Computed values

Sr2LaW2N6 (I4/mmm), temperature: 300 | r2SCAN | Γ_4ph/Γ_total of heat-carrying phonons at 300 K (r2SCAN, BTE): 4.4 % | phonon mean-free-path at a normalised accumulated thermal conductivity of 0.5 at 300 K (Peierls–Boltzmann equation, r²SCAN): 31.9 nm